Computed values

Pd3AuSn (Cmcm) / DFT-r2SCAN / D(EF) with spin-orbit interaction: 0.36 per eV per atom
Hf2 Mn12 P7 (P-6, no. 174) / DFT-r2SCAN / D(EF) with spin-orbit interaction: 0.53 per eV per atom / cohesion energy calculated with SO coupling: 4.24 eV per atom
ordered La4Sn0.5Ge2.5 (I-4, no. 82) / DFT-r2SCAN / D(EF) with spin-orbit interaction: 0.01 per eV per atom
La3 Pd4 Sn4 (Immm, no. 71) / DFT-r2SCAN / D(EF) with spin-orbit interaction: 0.63 per eV per atom
Mg8 Pd2 Sn1 (C2/m, no. 12) / DFT-r2SCAN / D(EF) with spin-orbit interaction: 0.32 per eV per atom
Au4 In1 Zr5 (P4/mmm, no. 123) / DFT-r2SCAN / D(EF) with spin-orbit interaction: 0.86 per eV per atom
Al1 Au6 Mg8 (R-3, no. 148) / DFT-r2SCAN / D(EF) with spin-orbit interaction: 0.37 per eV per atom
Pd3 Sn1 Ti2 (P-3m1, no. 164) / DFT-r2SCAN / D(EF) with spin-orbit interaction: 0.81 per eV per atom